First-principles data

r2SCAN+rVV10//rev-vdW-DF2 predicts that SiH3N(CH3)2 adsorbed on Si-terminated tetragonal MoSi2(112) precovered with 2.4 (CH3)3CN per nm² (1.65 nm² cell) (remark: the same calculation in rev-vdW-DF2 missed its lab check on clean surfaces; the clean surface's cell may differ in width; it binds differently on the clean surface) has a change in adsorption energy from the clean surface (positive if weaker) of 0.99 eV.
r2SCAN+rVV10//rev-vdW-DF2 predicts that HI adsorbed on the Rh(111) surface with 1.9 preadsorbed acetylacetonate ligands per nm² (1.57 nm² cell, acac: acetylacetonate) (remark: the same calculation in rev-vdW-DF2 missed its lab check on clean surfaces; an adsorbed state may be short-lived; the slab's lower magnetic state isn't used; the clean surface's cell may differ in width) has a change in adsorption energy from the clean surface (positive if weaker) of 0.11 eV.
rev-vdW-DF2 predicts that Ir(EtCp)(CO)2 adsorbed on Ir(111) precovered with 5.6 CO per nm² (A = 1.61 nm²) (remark: this method missed its lab check on clean surfaces; an adsorbate's ring lies on the surface, and has nearly left its metal; it binds differently on the clean surface) has a change in adsorption energy from the clean surface (positive if weaker) of 0.98 eV.
RPBE//rev-vdW-DF2 gives MoO2F2 on the (110) surface of molybdenum precovered with 7.1 CH3 species per nm² (A = 1.12 nm²) (remark: the same calculation in rev-vdW-DF2 missed its lab check on clean surfaces; it may split as it lands) a change in adsorption energy from the clean surface (positive if weaker) of 1.72 eV.
r2SCAN+rVV10//rev-vdW-DF2 predicts that Al(CH3)2 on Al/Ir-terminated IrAl(110) with 7.8 preadsorbed Cl atoms/nm² (A = 1.02 nm²) (remark: the same calculation in rev-vdW-DF2 missed its lab check on clean surfaces; it binds differently on the clean surface) has a change in adsorption energy from the clean surface (positive if weaker) of 0.34 eV.
RPBE//rev-vdW-DF2 gives SiH3 adsorbed on Ru(10-15) with an Si precoverage of 5.9 nm⁻² (A = 1.35 nm²) (remark: the same calculation in rev-vdW-DF2 missed its lab check on clean surfaces; an adsorbed state may be short-lived) a change in adsorption energy from the clean surface (positive if weaker) of 0.13 eV.
rev-vdW-DF2 gives Ta(CH3)3Cl2 adsorbed on I-precovered (6.5 nm⁻²) Si-terminated TaSi2(10-12) (A = 1.53 nm²) (remark: this method missed its lab check on clean surfaces; the surface itself rearranges; an adsorbed state may be short-lived; the search may have missed a lower arrangement of the layer; it binds differently on the clean surface) a change in adsorption energy from the clean surface (positive if weaker) of 0.79 eV.
r2SCAN+rVV10//rev-vdW-DF2 predicts that Pt(CH2CHCH2)2 adsorbed on Si-terminated PtSi(011) (axes b < a < c) precovered with 17.7 Pt per nm² (1.58 nm² cell) (remark: the same calculation in rev-vdW-DF2 missed its lab check on clean surfaces; the surface itself rearranges; it binds differently on the clean surface) has a change in adsorption energy from the clean surface (positive if weaker) of 0.80 eV.
optB88-vdW//rev-vdW-DF2 predicts that SiH3Cl adsorbed on Si-terminated CoSi2(111) precovered with 2.7 Me-amd per nm² (1.49 nm² cell, Me-amd: N,N'-dimethylacetamidinate) (remark: the same calculation in rev-vdW-DF2 missed its lab check on clean surfaces; the layer has a lower arrangement that the search missed; the clean surface's cell may differ in width) has a change in adsorption energy from the clean surface (positive if weaker) of -0.30 eV.
r2SCAN+rVV10//rev-vdW-DF2 gives SiH2I2 on nickel-terminated δ-Ni2Si(100) (axes b < a < c) with a pre-existing CH2CHCH2 coverage of 2.9 per nm² (A = 1.05 nm²) (remark: the same calculation in rev-vdW-DF2 missed its lab check on clean surfaces; the layer rearranges into a higher form than its reference, and a lower one may exist; it may split as it lands; an adsorbate has partly split; an adsorbed state may be short-lived) a change in adsorption energy from the clean surface (positive if weaker) of 1.21 eV.
RPBE//rev-vdW-DF2 predicts that MoO2Br2 adsorbed on Si-terminated Mo3Si(110) precovered with 17.7 Si per nm² (1.35 nm² cell) (remark: the same calculation in rev-vdW-DF2 missed its lab check on clean surfaces; the surface itself rearranges; an adsorbed state may be short-lived; it may split as it lands; the search may have missed a lower arrangement of the layer) has a change in adsorption energy from the clean surface (positive if weaker) of 0.60 eV.
RPBE//rev-vdW-DF2 predicts that Cu(hfac)(cod) adsorbed on Al-terminated θ-CuAl2(001) precovered with 3.8 C2H5 per nm² (1.83 nm² cell, cod: 1,5-cyclooctadiene, hfac: hexafluoroacetylacetonate) (remark: the same calculation in rev-vdW-DF2 missed its lab check on clean surfaces; the layer rearranges into a higher form than its reference, and a lower one may exist; an adsorbed state may be short-lived; it may split as it lands; a bond is so stretched that an adsorbate may be little more than its pieces; the clean surface was searched harder than the layer; it binds differently on the clean surface) has a change in adsorption energy from the clean surface (positive if weaker) of 2.05 eV.
optB88-vdW//rev-vdW-DF2 gives Ti(N(CH3)2)3Cp adsorbed on Si-terminated C54-TiSi2(111) precovered with 4.4 I per nm² (A = 1.82 nm²) (remark: the same calculation in rev-vdW-DF2 missed its lab check on clean surfaces; it binds differently on the clean surface) a change in adsorption energy from the clean surface (positive if weaker) of 0.56 eV.
optB88-vdW//rev-vdW-DF2 predicts that Al(CH3)2Cl adsorbed on Al-terminated γ-TiAl(110) precovered with 3.7 CH3CH(CH3)O per nm² (A = 1.37 nm²) (remark: the same calculation in rev-vdW-DF2 missed its lab check on clean surfaces; an adsorbed state may be short-lived; the search may have missed a lower arrangement of the layer; it binds differently on the clean surface) has a change in adsorption energy from the clean surface (positive if weaker) of 0.65 eV.
r2SCAN+rVV10//rev-vdW-DF2 gives SiH2I2 adsorbed on I-precovered (5.2 nm⁻²) Si-terminated NbSi2(10-12) (A = 1.53 nm²) (remark: the same calculation in rev-vdW-DF2 missed its lab check on clean surfaces; the surface itself rearranges; an adsorbate has partly split; an adsorbed state may be short-lived; it may split as it lands; it binds differently on the clean surface) a change in adsorption energy from the clean surface (positive if weaker) of 0.89 eV.
optB88-vdW//rev-vdW-DF2 predicts that atomic Cl adsorbed on Co/Si-terminated CoSi(100) precovered with 1.3 iPr-amd per nm² (1.56 nm² cell, iPr-amd: N,N'-diisopropylacetamidinate) (remark: the same calculation in rev-vdW-DF2 missed its lab check on clean surfaces; the clean surface's cell may differ in width) has a change in adsorption energy from the clean surface (positive if weaker) of -0.12 eV.
r2SCAN+rVV10//rev-vdW-DF2 gives RhCl3 adsorbed on Al/Rh-terminated RhAl(110) precovered with 5.9 Cl per nm² (1.01 nm² cell) (remark: the same calculation in rev-vdW-DF2 missed its lab check on clean surfaces; an adsorbed state may be short-lived; it may split as it lands) a change in adsorption energy from the clean surface (positive if weaker) of 1.71 eV.
RPBE//rev-vdW-DF2 gives atomic H adsorbed on Al/Ni-terminated NiAl(110) precovered with 1.2 iPr-amd per nm² (1.64 nm² cell, iPr-amd: N,N'-diisopropylacetamidinate) (remark: the same calculation in rev-vdW-DF2 missed its lab check on clean surfaces; the clean surface's cell may differ in width) a change in adsorption energy from the clean surface (positive if weaker) of -0.01 eV.
rev-vdW-DF2 gives SiH3Cl adsorbed on Si-terminated MnP-type RhSi(011) (axes b < a < c) precovered with 12.6 Si per nm² (1.58 nm² cell) (remark: this method missed its lab check on clean surfaces; an adsorbed state may be short-lived; the search may have missed a lower arrangement of the layer; the clean surface was searched harder than the layer; it binds differently on the clean surface) a change in adsorption energy from the clean surface (positive if weaker) of 0.26 eV.
r2SCAN+rVV10//rev-vdW-DF2 predicts that Si3H8 adsorbed on Si-terminated IrSi(011) (axes b < a < c) precovered with 2.5 CH2CHCH2 per nm² (A = 1.57 nm²) (remark: the same calculation in rev-vdW-DF2 missed its lab check on clean surfaces; it may split as it lands; an adsorbed state may be short-lived; it binds differently on the clean surface) has a change in adsorption energy from the clean surface (positive if weaker) of 0.24 eV.
optB88-vdW//rev-vdW-DF2 predicts that SiH3Cl adsorbed on Ru/Si-terminated CsCl-type RuSi(110) precovered with 14.4 Si per nm² (A = 0.97 nm²) (remark: the same calculation in rev-vdW-DF2 missed its lab check on clean surfaces; an adsorbed state may be short-lived; it may split as it lands; it binds differently on the clean surface) has a change in adsorption energy from the clean surface (positive if weaker) of 1.11 eV.
optB88-vdW//rev-vdW-DF2 gives Al(CH3)3(ads) on Al3Ta(110) (Al-term., 8.6 CH3/nm² preadsorbed) (A = 1.4 nm²) (remark: the same calculation in rev-vdW-DF2 missed its lab check on clean surfaces; an adsorbed state may be short-lived; it may split as it lands; the layer has a lower arrangement that the search missed; it binds differently on the clean surface) a change in adsorption energy from the clean surface (positive if weaker) of 0.48 eV.